Computed values

At the hybrid DFT (HSE06) level, a Si atom (bonded to 4 Si at 2.45 to 2.50 Å; 1.7 Å from the defect's centre; 3.4 Å into the Si from the interface) at a Si vacancy with added H (charge -1; 3.0 Å into the Si from the interface) in a stack of SiO2 on Si(001) (model 3) (remark: one small model of the interface; atoms move off their sites) shows a Si IAO charge (ground state) of -0.08 e.